Computed values

According to HSE06, Na3Ce2PuTe6 (space group C2/m) has a calculated VBM–CBM gap of 1.7 eV.

At the r2SCAN+rVV10 level, cesium calcium chloride (Cs3Ca2Cl6) (space group No. 139) shows a Bader partial charge averaged over Cs sites of 0.85 e, a Bader partial charge averaged over Ca sites of 1.27 e and a Bader partial charge averaged over Cl sites of -0.85 e.

According to HSE06, cesium scandium antimonide (Cs3ScSb2) (space group No. 72) has a calculated VBM–CBM gap of 1.3 eV.

At the r2SCAN level, K2BiF5 (space group Pnma) shows an electron band mass of 1.20 mₑ.

According to r2SCAN, gold scandium nitride (AuSc4N3) (space group No. 194) has an unscreened Drude plasma energy of 3.22 eV, a smallest eigenvalue of the unscreened plasma frequency tensor of 1.70 eV, a lowest volume plasmon energy Ep of 12.72 eV, a −Re(ε)/Im(ε) at a wavelength of 633 nm of 0.15, a solar absorptance of an opaque sample of 55 % and a visible light transmission (VLT) through a 10 nm film of 63 %.

According to r2SCAN, AgVO3 (space group Cmcm) has an average atomic basin volume of silver from Bader analysis of 22.5 Å³, an average atomic basin volume of vanadium from Bader analysis of 7.1 Å³ and an average atomic basin volume of oxygen from Bader analysis of 15.9 Å³.

According to HSE06, ScAlO3 (space group P21/m) has a calculated minimum vertical gap between the valence and conduction bands of 6.97 eV and a bandgap calculated with spin–orbit coupling (SOC) of 6.78 eV.

At the r2SCAN level, Ca2AuZn3 intermetallic (space group No. 69) shows a CIELAB lightness L* of 84, a redness (a*) of 2, a colour coordinate b* of 0.00 and a C*ab of 2.